First-principles data

* CuRhYLa, (110) thin film, t ≈ 10 Å, outermost La atoms replaced with Sc: HISS electron work function 3.08 eV
* Al3TiZr2 [#194], neutral Al antisite on the Ti site (AlTi), 36-site supercell: HSE06 D(E) averaged from about 0.4 eV below to about 0.4 eV above E_F 0.520 states/eV per atom